compound  symmetry  case  method  density of states within about 0.4 eV of the Fermi level [states/eV per atom]  energy relative to the unstrained cell [meV/atom]  mean in-plane stress, positive in tension [GPa]
C10H6Cl2AuI4N2  P-1  -3% biaxial strain in the (001) plane, other dimensions held  r2SCAN+D3(BJ)  0.113  3.535  -1.153